Calculated properties

compound, case, method, average As–N(amino) bond distance [Å], mean As–O(oxido) bond length [Å], mean bond length ⟨As–OH⟩ [Å], number of hydrogen bonds donated to outer-sphere water molecules, number of HOH···solute hydrogen bonds from the outer waters
[AsO(C2H4NO2)2(OH)2]⁻ anion in water, "trigonal bipyramidal, singlet, ligand bound by 2 amine N; ligand, in any protonation state: glycinate", B3LYP-D4/C-PCM with 12 explicit outer waters, 2.050, 1.679, 1.744, 2, 7